r²SCAN+rVV10 predicts that Si(NCO)4 adsorbed on clean Cu(111) (supercell area of 0.88 nm²) has a change in the cell's dipole moment on adsorption (positive if its positive end points outward) of 0.16 e Å, a Φ(with adsorbate) − Φ(without adsorbate) of -0.32 eV, a ΔZPE for adsorption of 0.00 eV and an adsorption entropy ΔS_ads at 250 °C and 1 bar, harmonic approximation of -180 J/(mol K).

transition-state theory on r²SCAN+rVV10 predicts that HfCl4 adsorbed on a full inhibitor layer of butanethiol (bound by BuSH + NH2* → C4H9S* + NH3; 3.8 per nm²), less one molecule per cell, on aminated monoclinic HfO2(001), with 3.8 bridging NH2 and 3.8 bridging OH per nm² (1.06 nm² cell, gas at 10 Pa) (remark: not checked against measurements; the slab has a lower form; with estimated vibrations) has a lg θeq for molecular adsorption at 250 °C, with no reactions considered of 0.0.

optB88-vdW//r²SCAN+rVV10 gives the reaction MoO2Cl2 → MoOCl2* + O* at a full inhibitor layer of aniline (bound by aniline → C6H6N* + ½ H2; 3.9 per nm²) on bare c-TaN(100) (distorted) (supercell area of 1.54 nm²) (remark: not checked against measurements; its electronic state is in doubt; other bonds change too; the ideal slab's distortion is peculiar to this cell) a reaction energy before product desorption, relative to the separated reactants of -3.06 eV.

transition-state theory on r²SCAN+rVV10 gives the reaction [C6H5N]H* + Ru(EtCp)2 → [C6H5N]Ru(EtCp)* + EtCpH (Ru(EtCp)2 = bis(ethylcyclopentadienyl)ruthenium) at a full inhibitor layer of aniline (bound by aniline → C6H6N* + H*; 1.4 per nm²) on amorphous SiO₂ after drying, with exposed, strained Si and a free OH coverage of 1.4 per nm² (10 Pa gas pressure, 1.45 nm² cell) (remark: not checked against measurements; one patch of a glass that a learned potential made; the slab has a lower form; with estimated vibrations) a log₁₀ of the net reaction rate per surface site (s⁻¹) at 150 °C, side reactions ignored of -26.9, a log₁₀ of the net reaction rate per surface site (s⁻¹) at 250 °C, side reactions ignored of -22.4 and a log₁₀ of the net reaction rate per surface site (s⁻¹) at 350 °C, side reactions ignored of -19.3.

r²SCAN+rVV10 gives the reaction O-H* + Ru(tmm)(CO)3 → O-Ru(CO)3(tmm·H)* (Ru(tmm)(CO)3 = tricarbonyl(trimethylenemethane)ruthenium) at a full inhibitor layer of pyridine (bound by pyridine → pyridine*; 1.9 per nm²) on disordered RuO₂ adlayer on Ru(0001) with surface OH coverage of 3.8 per nm² (model of native RuOx on Ru) (supercell area of 1.57 nm²) (remark: one patch of a glass that a learned potential made; the reference layer relaxed to a lower form) a net Bader charge of the reacting O atom at the TS of -0.96 e, a net Bader charge of the reacting H atom at the TS of 0.33 e, a net Bader charge of the reacting Ru atom at the TS of 0.95 e and a net Bader charge of the reacting C atom at the TS of -0.23 e.

optB88-vdW//r²SCAN+rVV10 gives the reaction [O]* + MoF6 → F* + [O]MoF5* at a full inhibitor layer of acetic acid (bound by AcOH → C2H3O* + O* + ½ H2; 3.9 per nm²) on clean Mo(110) (supercell area of 1.54 nm²) (remark: not checked against measurements; other bonds change too; what leaves is a radical) a reaction energy from the separated reactants to the separated products of 3.74 eV.

transition-state theory on r²SCAN+rVV10 gives the reaction HfCl4 → HfCl3* + Cl* at a full inhibitor layer of (dimethylamino)trimethylsilane (bound by SiMe3(NMe2) → SiC5H14N* + ½ H2; 2.0 per nm²) on clean W(110) (10 Pa gas pressure, 1.48 nm² cell) (remark: not checked against measurements; from a constrained structure, not a true saddle; the inhibitors move aside, over an unknown barrier; the rate leaves out the wait in a deeper state, so may be far too fast; the top may be a constrained point on the way into the layer; with estimated vibrations) a log₁₀ of the Arrhenius prefactor for the surface reaction starting from the adsorbed state, in s⁻¹, at 250 °C of 11.6.

transition-state theory on rev-vdW-DF2//r²SCAN+rVV10 predicts that the reaction O-H* + InCp → O-In* + CpH (InCp = (cyclopentadienyl)indium) at a full inhibitor layer of (dimethylamino)trimethylsilane (bound by SiMe3(NMe2) + H* → SiC3H9* + C2H7N; 2.7 per nm²), less one molecule per cell, on amorphous Al₂O₃ with 7.2 OH per 100 Å² of surface (10 Pa gas pressure, 1.11 nm² cell) (remark: not checked against measurements; one patch of a glass that a learned potential made; the slab has a lower form; with estimated vibrations) has a kB T² d ln k/dT for the reaction from the adsorbed state at 250 °C of 0.62 eV, a log10 of the surface reaction rate constant relative to the adsorbed state, k in s⁻¹, T = 250 °C of 6.4, a log kb (base 10, backward reaction, s⁻¹) at 250 °C of 3.2, an EA (Arrhenius) for volatile product desorption at 250 °C of 0.42 eV, a log10 of the desorption rate constant of the gaseous product in s⁻¹ at 250 °C of 12.3 and a base-10 logarithm of the reactive sticking coefficient, 250 °C of -3.4.

transition-state theory on optB88-vdW//r²SCAN+rVV10 predicts that the reaction Ru(dmbd)(CO)2* + H2 → RuH(CO)2(dmbd·H)* (and then RuC8H12O2 leaves to the gas) on Si(100)-(2×1), with one H on each dimer atom, carrying the product of Ru(dmbd)(CO)3 → Ru(dmbd)(CO)2* + CO (1.18 nm² cell, gas at 10 Pa) (remark: not checked against measurements; an approximate top, which may be no true saddle) has a kB T² d ln k/dT for the reaction from the adsorbed state at 250 °C of 1.13 eV, a log10 of the surface reaction rate constant relative to the adsorbed state, k in s⁻¹, T = 250 °C of 1.8, a log kb (base 10, backward reaction, s⁻¹) at 250 °C of 8.0 and a base-10 logarithm of the reactive sticking coefficient, 250 °C of -10.7.

optB88-vdW//r²SCAN+rVV10 predicts that the reaction C2H5O* → C2H4O + H* at a full inhibitor layer of ethanol (bound by EtOH → C2H5O* + ½ H2; 6.7 per nm²) on pristine TiN(100) (supercell area of 1.78 nm²) (remark: r2SCAN+rVV10 missed its lab check on layers' densities and losses; other bonds change too; the reference surface relaxed to a lower form) has a reaction energy with products adsorbed of 1.54 eV, a reaction energy to the separated products of 2.84 eV and a by-product desorption energy of 1.30 eV.

transition-state theory on optB88-vdW//r²SCAN+rVV10 predicts that the reaction CoCp2 → C10H9Co* + H* (by C-H scission; CoCp2 = bis(cyclopentadienyl)cobalt) at a full inhibitor layer of bis(dimethylamino)dimethylsilane (bound by SiMe2(NMe2)2 → SiC6H17N2* + ½ H2; 1.9 per nm²), less one molecule per cell, on clean Ru(0001) (10 Pa gas pressure, 1.57 nm² cell) (remark: not checked against measurements; assumes that the H is carried off; with estimated vibrations) has a log₁₀ of the net reaction rate per surface site (s⁻¹) at 150 °C, side reactions ignored of 4.3, a log₁₀ of the net reaction rate per surface site (s⁻¹) at 250 °C, side reactions ignored of 4.2 and a log₁₀ of the net reaction rate per surface site (s⁻¹) at 350 °C, side reactions ignored of 4.2.

transition-state theory on rev-vdW-DF2//r²SCAN+rVV10 gives the reaction Ru(PhEt)(Et-chd·H)* + H2 → RuH(PhEt)(Et-chd·H)* + H* (with that H on an atom that held the fragment) on amorphous TiO₂ (4.1 OH/nm²) after the reaction O-H* + Ru(PhEt)(Et-chd) → O-Ru(PhEt)(Et-chd·H)* (10 Pa gas pressure, 1.46 nm² cell) (remark: not checked against measurements; a lower path may exist; one patch of a glass that a learned potential made; the precursor's own reaction is doubtful; with estimated vibrations) a kB T² d ln k/dT for the reaction from the adsorbed state at 250 °C of 1.25 eV and a log10 of the site-normalized forward reaction rate in s⁻¹ at 250 °C, treating the reaction as irreversible of -7.8.